LaPdCd [P-62m], (10-10) surface, 19.8 Å film by MGGAC -> density of states within about 0.2 eV of the Fermi energy 0.752 states/eV per atom
CdSiPAs [Cc, monoclinic] by HSE12s -> computed widest gap in the density of states around EF 1.794 eV, computed energy of the lowest unoccupied state relative to the highest occupied state 1.794 eV
Sc3Al5Ir4Co2Ni2 [Pm, monoclinic] by SevenNet-0 (machine-learned potential) -> formation energy from the elements -0.86 eV/atom
Sc3Hf2ZrN6 [C2/m, monoclinic], (010) surface plane, 9.5 Å film by HSE06 (remark: doubtful: the k-mesh, or the interpolation on it, may be too coarse) -> work function 2.69 eV
CaCuBi [P63mc, hexagonal], (10-10) surface plane, 8.0 Å film by HSE06 (remark: doubtful) -> E_vac − E_CBM 3.84 eV
copper(II) molybdate (CuMoO4) [Cmcm, orthorhombic], (110) surface plane, 4.8 Å film by PBEsol -> computed energy band gap 0.18 eV
MgAg2TiSe4 [I-4, tetragonal] by optB86b-vdW (remark: doubtful) -> electron effective mass 0.99 m0
Zr2NbSe6, two-dimensional crystal by MS0 -> work function 5.13 eV